Computed values

With DFT (r2SCAN), we obtain for the (01-11) surface of trigonal HfMgN2 (space group P3m1, trigonal) (remark: may be polar) an E_surf of 1.71 J/m².
With DFT (r2SCAN), we obtain for the (110) surface of Mo2Ni21B7 (space group Fm-3m) an E_surf of 2.51 J/m².
With DFT (r2SCAN), we obtain for the (10-1) surface of monoclinic Cu27Se16 (space group P2, monoclinic) an E_surf of 0.34 J/m².
Calculations on the (10-11) surface of rhombohedral Ag2Hg2SbZr15 (space group R-3c, rhombohedral) with r²SCAN+rVV10 yield an E_surf of 1.96 J/m².
Calculations on the (11-20) surface of rhombohedral Mg3O6W (space group R-3, rhombohedral) with DFT (r2SCAN) yield an E_surf of 1.13 J/m².
Calculations on the (0001) surface of hexagonal Bi2P3Ta4 (space group P63/mmc, hexagonal) with r²SCAN+D4 yield an E_surf of 0.16 J/m².
With DFT (r2SCAN), we obtain for the (210) surface of monoclinic BeSe2Zn (space group Pm, monoclinic) an E_surf of 0.39 J/m².
With r²SCAN+rVV10, we obtain for the (001) surface of AlGeSe4 (space group I-42m) an E_surf of 0.14 J/m².
With DFT (r2SCAN), we obtain for the (01-1) surface of triclinic Mo4Na2O13 (space group P-1, triclinic) (remark: perhaps lowered by a distortion) an E_surf of 0.41 J/m².
Calculations on the (001) surface of monoclinic Ni18Pd3Ta7 (space group P21/m, monoclinic) (no spin) with DFT (r2SCAN) yield an E_surf of 1.65 J/m².
Calculations on the (1-10) surface of triclinic Cs7GaSe16Zn12 (space group P1, triclinic) with r²SCAN+rVV10 yield an E_surf of 0.42 J/m².
Calculations on the (10-10) surface of rhombohedral Mg2N2Ni (space group R-3m, rhombohedral) with r²SCAN+rVV10 yield an E_surf of 1.37 J/m².
Calculations on the (101) surface of tetragonal AuCs2H2 (space group P4/mnc, tetragonal) with r²SCAN+rVV10 (remark: perhaps lowered by a distortion) yield an E_surf of 0.17 J/m².
With DFT (PBEsol), we obtain for the (10-10) surface of hexagonal AlN4TaTi2 (space group P63/mmc, hexagonal) an E_surf of 1.92 J/m².
With r²SCAN+rVV10, we obtain for the (010) surface of orthorhombic Cd2HgRb2Te4 (space group Ibam, orthorhombic) an E_surf of 0.30 J/m².
With DFT (r2SCAN), we obtain for the (101) surface of orthorhombic BIrMo (space group Pnma, orthorhombic) an E_surf of 2.89 J/m².
Calculations on the (110) surface of monoclinic As7Be8MnNa7O32Si (space group C2, monoclinic) with DFT (r2SCAN) yield an E_surf of 0.73 J/m².
With r²SCAN+rVV10, we obtain for the (411) surface of Zn3As2Se6 (space group I-43m) (remark: may be polar) an E_surf of 0.63 J/m².
Calculations on the (110) surface of Cs2BaSiO4 (space group C2/m) with DFT (r2SCAN) yield an E_surf of 0.48 J/m².
With r²SCAN+rVV10, we obtain for the (01-18) surface of rhombohedral LaN3OY3 (space group R3m, rhombohedral) an E_surf of 1.29 J/m².
With DFT (r2SCAN), we obtain for the (100) surface of K10NaLa9H2O18 (space group C2/m) an E_surf of 0.65 J/m².
Calculations on the (3-1-24) surface of rhombohedral BaO12W6 (space group R-3, rhombohedral) with DFT (r2SCAN) yield an E_surf of 1.04 J/m².
With DFT (r2SCAN), we obtain for the (001) surface of orthorhombic GaInO3 (space group Pnma, orthorhombic) an E_surf of 0.57 J/m².
With DFT (r2SCAN), we obtain for the (112) surface of monoclinic ordered Zr2W1.5Mo1.5Re (space group C2/m, monoclinic) an E_surf of 3.07 J/m².
With r²SCAN+rVV10, we obtain for the (001) surface of triclinic GdIn13Se21 (space group P1, triclinic) an E_surf of 0.13 J/m².
With DFT (r2SCAN), we obtain for the (100) surface of orthorhombic CoGaGe (space group Pnma, orthorhombic) (no spin) an E_surf of 1.02 J/m².
With DFT (r2SCAN), we obtain for the (101) surface of orthorhombic trihafnium tetranitride (Hf3N4) (space group Pnma, orthorhombic) an E_surf of 1.86 J/m².
With r²SCAN+rVV10, we obtain for the (11-20) surface of Tl3SbS3 (space group R3m) an E_surf of 0.38 J/m².
With r²SCAN+U+rVV10, we obtain for the (100) surface of tetragonal copper(I) perrhenate (CuReO4) (space group I-4, tetragonal) an E_surf of 0.31 J/m².
With DFT (r2SCAN), we obtain for the (010) surface of orthorhombic ordered MgSe0.5S0.5 (space group Pmmn, orthorhombic) an E_surf of 0.26 J/m².
With r²SCAN+rVV10, we obtain for the (100) surface of tetragonal ordered MgIn0.2Al1.8Te4 (space group I-4, tetragonal) an E_surf of 0.55 J/m².
Calculations on the (101) surface of monoclinic AsNa (space group P21/c, monoclinic) with r²SCAN+rVV10 yield an E_surf of 0.39 J/m².